Within r2SCAN+rVV10 shifted to the HSE06 gap, La3CsCCl6 (C2/m) is found to have a refractive index at 589 nm (at 25° from c) of 1.61, a refractive index at 589 nm (at 23° from a) of 1.69 and a refractive index at 589 nm (along b) of 2.40.